Computed values

Formula	System	Method	Remark	Result
Mg/W co-substituted HfO2 (monoclinic, P21/c) with cation fractions of 6.25% and 6.25%, respectively	unstressed, disorder represented by a single Hf28Mg2W2O64 quasirandom cell	r2SCAN+rVV10	-	mean Bader charge of Mg 1.77 e; mean Bader charge of Hf 2.72 e; mean Bader charge of W 3.14 e; mean Bader charge of O -1.34 e
P42/nmc HfO2 containing 3.12 cation% Mg, compensating O vacancies on 1.56% and further uncompensated O vacancies on 1.56% of the O sites	unstressed, disorder represented by a single Hf31MgO62 quasirandom cell	r2SCAN+rVV10	the tetragonal cell is distorted, and is tetragonal only on average	mean Bader charge of Mg 1.77 e; mean Bader charge of Hf 2.69 e; mean Bader charge of O -1.38 e